| Compound | Space group | Case | Theory | Energy change on hydrolysis to give H2Te [eV per H₂O] |
|---|---|---|---|---|
| CaSn3Te4 | P4/mmm | anion: Te | r2SCAN+rVV10 | 0.04 |